Si(100)-(2×1):H with one H on each dimer atom, etch step H2O2(g) → H2O (near the surface, with no covalent bond to it) + O (on its neighbour Si and a further Si), with the surface's Si-Si parted (the first reaction of H2O2 near the Si-Si back bond of (*Si)2(*SiH)SiH), periodic surface cell, 1.18 nm² in area
functional: r2SCAN+rVV10
r‡(O-O), bond cleaved in the reaction: 1.73 angstrom
lower-bound estimate of the imaginary harmonic frequency at the transition state: 408 cm^-1

Si$_{0.5}$Ge$_{0.5}$(100) (2×1) reconstruction with one H on each atom of the dimers, etch step H2O2(g) → H2O (near the surface, with no covalent bond to it) + O (on the site's own Ge and its neighbour Si), with the surface's Ge-Si (the named bond) parted (the first reaction of H2O2 near the Ge-Si dimer bond of (*Si)2(*SiH)GeH), bonded neighbors of one Si in the initial state: H (1.49 Å), Ge (2.38 Å), Ge (2.39 Å), Ge (2.44 Å), lateral cell area 1.22 nm²
functional: r2SCAN+rVV10
remark: one random arrangement of the alloy
r‡(O-O), bond cleaved in the reaction: 1.71 angstrom
lower-bound estimate of the imaginary harmonic frequency at the transition state: 373 cm^-1